{"compound": "adsorbed TiF4 on the silicon-terminated (111) surface of C54-phase TiSi2 already bearing 17.6 hydrogen adatoms per square nanometer", "system": "periodic surface cell of 1.36 square nanometres", "method": "rev-vdW-DF2", "remark": "the surface itself rearranges; the layer has a lower arrangement that the search missed; the search may have missed a lower arrangement of the layer; may include a further rebuilding of the surface", "intra-adsorbate Ti–F bond length [Å]": 1.76}